Calculated properties

* CuCl(110), ligand transfer Cl* + Sn(acac)2 → acac* + SnCl(acac), which hands acac to a top Cu atom (originally bonded to 3 Cl), 1.60 nm² cell: r2SCAN+rVV10 (remark: the product has a lower form; the whole slab distorted, so it may not be the real surface) new O–Cu bond length in the product 1.91 Å